Task: estimate the r2SCAN-L result for Sr2Ge3Al in P-6m2.
Answer: energy of formation -0.49 eV per atom

Q: What does MACE-MPA-0 (machine-learned potential) give for Zr$_{2}$V$_{3}$Ir in R$\bar{3}$m?
A: The energy of formation is -0.39 eV per atom.